| Compound | System | Theory | Remark | Result |
|---|---|---|---|---|
| amorphous oxide of Ga and Zn in the atomic ratio 1:5 | Ga atom (bonded to 4 O; 2.95 Å from the defect) at interstitial H (charge -1; as H on metal; nearest metals Zn at 1.6 Å, Zn at 1.7 Å, Zn at 2.5 Å, Zn at 3.0 Å and Ga at 3.0 Å) | HSE06 on r2SCAN geometries | such values missed their lab check; a learned potential made the glass; usually not the lowest form at this charge; includes a lasting rearrangement of the glass | ⁷¹Ga C_Q 10.6 MHz |
| amorphous oxide of Ga and Zn in the atomic ratio 1:1 | Ga atom (bonded to 4 O; 3.04 Å from the defect) at interstitial H (charge -1; as a hydroxyl; nearest metals Zn at 2.4 Å, Zn at 2.5 Å, Ga at 2.6 Å, Zn at 2.7 Å and Ga at 2.9 Å) | LAK on r2SCAN geometries | such values missed their lab check; a learned potential made the glass; metals trap two of the electrons | ⁷¹Ga C_Q 16.6 MHz |
| amorphous oxide of In and Ga in the atomic ratio 1:5 | Ga atom (bonded to 5 O at 1.86 to 2.20 Å), defect-free, quenched sample 4 | r2SCAN with semicore states | such values missed their lab check; a learned potential made the glass | ⁷¹Ga C_Q -29.1 MHz |
| amorphous Ga-Zn oxide (Ga:Zn = 2:1) | Ga atom (bonded to 4 O; 3.56 Å from the defect) at an O vacancy holding one H (charge +1; as H on metal; the missing O was bonded to 3 Ga; nearest metals Ga at 1.6 Å, Ga at 2.2 Å, Ga at 2.7 Å, Zn at 3.2 Å and Ga at 3.5 Å) | HSE06 on r2SCAN geometries | such values missed their lab check; a learned potential made the glass | ⁷¹Ga C_Q -9.9 MHz |
| amorphous oxide of Ga and Zn in the atomic ratio 5:1 | Ga atom (neighbours O at 1.80, 1.86 and 1.94 Å; H at 1.55 Å; nearest metal Ga at 2.84 Å; 1.55 Å from the defect) at interstitial H (charge -1; as H on metal; nearest metals Ga at 1.5 Å, Zn at 2.1 Å, Ga at 2.5 Å, Ga at 2.8 Å and Ga at 2.9 Å) | LAK on r2SCAN geometries | such values missed their lab check; a learned potential made the glass; usually not the lowest form at this charge | ⁷¹Ga C_Q 26.2 MHz; asymmetry η_Q of the quadrupole coupling tensor 0.38 |
| amorphous In-Ga oxide (In:Ga = 1:2) | Ga atom (bonded to 4 O; to 5 O without the defect; 3.92 Å from the defect) at an O vacancy (charge 0; the missing O was bonded to 2 In and 1 Ga; nearest metals Ga at 1.4 Å, In at 2.1 Å, In at 2.5 Å, Ga at 2.9 Å and Ga at 3.3 Å) | LAK on r2SCAN geometries | such values missed their lab check; a learned potential made the glass; the sign means little, as η is near 1 | ⁷¹Ga C_Q -23.2 MHz |
| a-InGaZnO (In:Ga:Zn = 3:2:1) | Ga atom (bonded to 4 O at 1.81 to 1.86 Å), defect-free, quenched sample 6 | LAK on r2SCAN geometries | such values missed their lab check; a learned potential made the glass | ⁷¹Ga C_Q 14.0 MHz |
| a-InGaZnO (In:Ga:Zn = 1:3:2) | Ga atom (bonded to 4 O; 3.85 Å from the defect) at interstitial H (charge +1; as a hydroxyl; nearest metals Zn at 2.4 Å, In at 2.5 Å, Zn at 2.6 Å, Ga at 2.8 Å and Zn at 3.5 Å) | r²SCAN | such values missed their lab check; a learned potential made the glass | ⁷¹Ga C_Q 20.3 MHz; asymmetry η_Q of the quadrupole coupling tensor 0.34 |
| a-InGaZnO (In:Ga:Zn = 3:1:1) | Ga atom (bonded to 4 O; to 5 O without the defect; 3.86 Å from the defect) at an O vacancy holding two H (charge 0; as two H on metals; the missing O was bonded to 2 In and 1 Ga; nearest metals In at 1.8 Å, Ga at 2.0 Å, In at 2.9 Å, Zn at 3.1 Å and In at 3.3 Å) | LAK on r2SCAN geometries | such values missed their lab check; a learned potential made the glass; includes a lasting rearrangement of the glass | ⁷¹Ga C_Q -28.3 MHz |
| a-InGaZnO (In:Ga:Zn = 2:3:1) | Ga atom (neighbours O at 1.82, 1.82, 1.90 and 1.92 Å; nearest metal Ga at 2.65 Å; 3.52 Å from the defect) at an O vacancy (charge +2; the missing O was bonded to 2 Ga and 1 Zn; nearest metals Ga at 2.0 Å, Zn at 2.1 Å, Zn at 2.7 Å, Ga at 3.2 Å and Ga at 3.2 Å) | r²SCAN | such values missed their lab check; a learned potential made the glass; includes a lasting rearrangement of the glass | ⁷¹Ga C_Q 19.2 MHz; asymmetry η_Q of the quadrupole coupling tensor 0.15 |
| a-InGaZnO (In:Ga:Zn = 5:1:6) | Ga atom (bonded to 5 O; to 4 O without the defect; 3.27 Å from the defect) at an O vacancy (charge +2; the missing O was bonded to 4 Zn; nearest metals Zn at 2.0 Å, Zn at 2.1 Å, Zn at 2.1 Å, Zn at 2.3 Å and Ga at 3.3 Å) | HSE06 on r2SCAN geometries | such values missed their lab check; a learned potential made the glass | ⁷¹Ga C_Q -16.2 MHz |
| a-InGaZnO4 obtained at a quenching rate of 3 K ps⁻¹ | Ga atom (bonded to 5 O; to 6 O without the defect; 2.33 Å from the defect) at an O vacancy with one H 2.1 Å away (charge -1; as H on metal; the missing O was bonded to 2 In, 1 Ga and 1 Zn; the metals nearest to the vacant site are In at 1.3 Å, In at 2.1 Å, Ga at 2.3 Å, Zn at 2.7 Å and Ga at 3.4 Å) | r²SCAN | such values missed their lab check; a learned potential made the glass; metals trap two of the electrons, and in HSE06 such forms are almost never as stable as charge +1 | ⁷¹Ga C_Q -11.1 MHz; asymmetry η_Q of the quadrupole coupling tensor 0.79 |